| formula | symmetry | theory | result |
|---|---|---|---|
| NaSb3F10 | P63 | r2SCAN | energy of formation -2.59 eV per atom |
| NiAuO2 | R-3m | r2SCAN | mean spins with what they induce (Ni) 1.03 μB |
| monoclinic KNbOCl₄ | C2 | r²SCAN+rVV10 | quadrupole coupling size (Nb) 89.6 MHz; highest NQR line (Nb) 14.9 MHz; field gradient Vzz (O) -1.69 ×10²¹ V/m²; field gradient's asymmetry (O) 0.39; quadrupole coupling size (O) 1.04 MHz; highest NQR line (O) 0.305 MHz |
| KTbGeS4 | P21 | r²SCAN+rVV10 | distance to the next valence band 0.07 eV |
| hexagonal BaNiCuSi | P6₃mc | r2SCAN | electrons per atom (filled shells, Si 3p) 3.7; band centre from the Fermi level (filled shells, Si 3p) -3.16 eV |
| tetragonal Ti₄VSi₃ | I4/mcm | r2SCAN | electrons per atom (filled shells, Ti 3d) 3.0; band centre from the Fermi level (filled shells, Ti 3d) -1.61 eV; electrons per atom (filled shells, V 3d) 4.0; band centre from the Fermi level (filled shells, V 3d) -1.60 eV; electrons per atom (filled shells, Si 3p) 3.2; band centre from the Fermi level (filled shells, Si 3p) -3.18 eV |
| Mg3CdBr8 | R-3m | r²SCAN+rVV10 | electrons per atom (filled shells, Cd 4d) 10; band centre from the valence band top (filled shells, Cd 4d) -6.98 eV; electrons per atom (filled shells, Br 4p) 5.7; band centre from the valence band top (filled shells, Br 4p) -1.53 eV |
| Ti4CoPd | P4/mmm | r2SCAN | nearest neighbours (Ti–Co) 2.60 Å; nearest neighbours (Ti–Pd) 2.73 Å |